[PBEsol] SrGeF6 (Fm-3m) (remark: without LO-TO splitting): highest zone-center phonon = 637 cm⁻¹
[r2SCAN] LaPbSbO6 (P312), under 15 GPa pressure: lowest optical phonon at the zone centre (negative if imaginary) = -41.84 cm⁻¹, mean electronic relative permittivity = 4.082, long-wavelength refractive index (mean over directions) = 2.020, birefringence (extraordinary less ordinary index) = -0.142
[PET-OMAD-S (machine-learned potential)] Zr2SnGeO8 (Cmmm): bulk modulus = 200 GPa
[CHGNet 0.3.0 (machine-learned potential)] VGaO3 (R-3), in the VAlO3 lattice: lowest optical phonon at the zone centre (negative if imaginary) = 153.1 cm⁻¹
[HSE06] Cu4S3O (I-42m), under 2.5 GPa pressure: lowest optical phonon at the zone centre (negative if imaginary) = 101.7 cm⁻¹
[PBEsol] RuAgO4 (I-4): lattice constant a = 6.442 Å, density = 4.477 g/cm³, mean distance to the nearest neighbour = 1.816 Å
[r2SCAN] AlSb, (001) biaxial strain, ε = -3.6%: lowest optical phonon at the zone centre (negative if imaginary) = 325.7 cm⁻¹, mean lattice thermal conductivity at 300 K = 53.54 W/(m K), lattice thermal conductivity across the c axis at 300 K = 51.20 W/(m K), mean lattice thermal conductivity at 300 K with a single isotope of each element = 55.08 W/(m K); vs expt.: unstrained AlSb (F-43m): thermal conductivity = 0.57 W/(cm K) (300 K, lattice part); unstrained AlSb (zincblende, F-43m): thermal conductivity = 0.56 W/(cm K) (300 K)
[PBEsol] Hf2SnGeO8 (Cmmm): theoretical smallest direct gap = 1.935 eV